Computed values

Compound  Symmetry  Case  Method  Calculated E_g [eV]
MoWGe2Si2  Amm2  -  N12  0.00
HfTaS3Se  Pm  two-dimensional crystal, 3 monolayers  LDA  0.00